Calculated properties

Within r²SCAN with HSE06 band edges, lithium replacing tantalum (Li_Ta) in orthorhombic tantalum(V) nitride (4c Wyckoff site, 6 N neighbors at an average of 2.08 Å, chemical potentials referenced to the elemental phases (Δμ_i = 0)) (remark: not checked against measurements) is found to have a formation energy with the Fermi level at midgap of 5.10 eV and a most stable charge state with the Fermi level at midgap of 1 e.

Within r²SCAN with HSE06 band edges, interstitial Pt in HfZrO4 (Cmmm) (with the pure elements as reservoirs) (remark: a lower state may be missing; not checked against measurements) is found to have a formation energy with the Fermi level at midgap of 4.25 eV and a most stable charge state with the Fermi level at midgap of 2 e.